According to r²SCAN on HSE06 geometries, a Zr–O defect pair (Zr$_{\mathrm{Hf}}$–O$_{\mathrm{i}}$) in ferroelectric orthorhombic HfO$_2$ (charge +1, spin 1/2, about C1 symmetry, nucleus: Hf with 7 O at 2.03 to 2.25 Å, 4.56 Å from the atom with the most spin) (remark: this charge is never the stable one; the electron may be partly the host's own; the isotropic part lacks core polarization) has an isotropic hyperfine coupling constant of ¹⁷⁷Hf of 6.87 MHz and a ¹⁷⁷Hf dipolar HFC A$_{dip}$ (A∥ = A$_{iso}$ + 2A_dip) of 1.14 MHz.